{"compound": "SiO2(101) surface (α-cristobalite) bearing 4.9 OH/nm² as single silanols", "system": "reaction O-Zr(MeCp)2(OMe)* + O3 → O-Zr(MeCp)(OMe)(MeCpO3)* (oxidant's insertion; following O-H* + Zr(MeCp)2Me(OMe) → O-Zr(MeCp)2(OMe)* + CH4; the grafted Zr is bonded to one O of the surface), 1.63 nm² simulation cell", "method": "transition-state theory on HSE06-D3(BJ)//r2SCAN+rVV10", "remark": "not checked against measurements; one determinant describes ozone poorly", "log₁₀ of the rate of crossing the barrier from the gas, per free site, in s⁻¹, at p = 1 Torr and T = 100 °C": 1.9, "log₁₀ of the rate of crossing the barrier from the gas, per free site, in s⁻¹, at p = 1 Torr and T = 200 °C": 1.7, "log₁₀ of the rate of crossing the barrier from the gas, per free site, in s⁻¹, at p = 1 Torr and T = 300 °C": 1.5, "log₁₀ of the rate of crossing the barrier from the gas, per free site, in s⁻¹, at p = 1 Torr and T = 400 °C": 1.5, "log k (base 10, s⁻¹) referenced to the adsorbed state, T = 100 °C": 11.5, "log k (base 10, s⁻¹) referenced to the adsorbed state, T = 200 °C": 11.8}
{"compound": "HZO (HfZrO4)", "space_group": "No. 7", "system": "La substitutional on Hf complexed with a Mg substitutional on Hf (La_Hf–Mg_Hf), polar orthorhombic phase, Hf and Zr in alternate (001) planes, charge 0, spin 1/2, about C1 symmetry, nucleus: O with 2 Zr at 2.03 to 2.04 Å and 1 La at 2.36 Å, 2.61 Å from the atom with the most spin", "method": "PBEsol on HSE06 geometries", "remark": "a lower, rearranged state exists", "¹⁷O isotropic hyperfine coupling constant [MHz]": -5.00, "uniaxial hyperfine constant b of the oxygen-17 nucleus (A∥ = a + 2b) [MHz]": -7.58, "¹⁷O nuclear quadrupole coupling e²Qq/h [MHz]": 0.81, "atomic spin population (Voronoi partitioning) [electrons]": 0.047}
{"compound": "a-Hf2Si2O5N2", "system": "one N2 molecule, at one cell's bottleneck, in a ring of 3 Hf, 1 Si, 3 N and 1 O atoms, centred 2.15 Å from the nearest atom of the undisturbed glass, closest contact N to N 2.34 Å, at the transition state", "method": "r2SCAN+rVV10", "remark": "a learned potential made the glass; for the intact gas, which may also react with the glass; the gas is partly an ion, which semilocal DFT favours", "highest harmonic frequency of the guest (host atoms fixed) [1/cm]": 2130, "2nd largest harmonic wavenumber of the guest species with the host immobilized [1/cm]": 370, "3rd highest harmonic vibrational wavenumber of the guest in the rigid glass [1/cm]": 350, "harmonic wavenumber ν̃ of the 4th highest guest mode in a rigid glass matrix [1/cm]": 300, "harmonic wavenumber ν̃ of the 5th highest guest mode in a rigid glass matrix [1/cm]": 240}
{"compound": "the reaction Mo(CH2CHCH2)4* → Mo(CH2CHCH2)3* + CH2CHCH2* on Mo(110) precovered with 9.1 NH per nm²", "system": "1.75 nm² cell", "method": "r2SCAN+rVV10//rev-vdW-DF2", "remark": "the same calculation in rev-vdW-DF2 missed its lab check on clean surfaces' barriers; the layer has a lower arrangement that the search missed; it binds differently on the clean surface", "transition-state energy relative to that on the clean surface, both referenced to the gas phase [eV]": 0.90}
{"compound": "β-Si3N4(0001) with 6.0 NH2 and 6.0 NH per nm²", "system": "Cl atom (in Cl2Sb; bonded to Sb; one of 2 alike) of the adsorbed product of the step N-H* + SbCl3 → N-SbCl2* + HCl, coverage 0.67 per nm²", "method": "r2SCAN+rVV10", "remark": "the product may have lower forms", "Cl–Sb bond length [Å]": 2.41, "perpendicular height above the outermost heavy atom of the adsorbate-free substrate [Å]": 2.5}
{"compound": "monoclinic ZrO2", "space_group": "P21/c", "system": "Tc on Zr's site, charge -3, spin 1, about C1 symmetry, nucleus: Zr with 7 O at 2.13 to 2.30 Å and 1 Tc at 2.71 Å, 2.71 Å from the atom with the most spin", "method": "HSE06", "remark": "hardly checked against measurements for such a metal; this charge is never the stable one; the ground state is unsure; the isotropic part is numerically unsure by about 3 MHz; the isotropic part lacks core polarization", "a_iso(⁹¹Zr) [MHz]": -2.18}
{"compound": "cubic boron nitride", "system": "C substitutional on N complexed with a N monovacancy (C_N–V_N), charge +2, Cs symmetry, local vibrational mode: the only one, mainly a stretch of B-C", "method": "r2SCAN", "remark": "may lie within the host's longitudinal optical band", "fraction of the mode's kinetic energy localized on the defect's C atom": 0.40, "kinetic energy fraction of the mode localized on a B neighbor at 1.48 Å from the defect C": 0.40, "angle between ⟨111⟩ and the displacement of the defect C atom [deg]": 27}
{"compound": "an O vacancy near the interface of SiO2 on Si3N4 (model 2)", "system": "3.2 Å into the amorphous SiO2 from interface 1, at a site bonded to 2 Si", "method": "TASK", "remark": "one site in one model; a metastable level in HSE06; the same calculation in HSE06 missed its lab check", "(+2/+1) charge transition level above the VBM of amorphous Si3N4 [eV]": 0.23}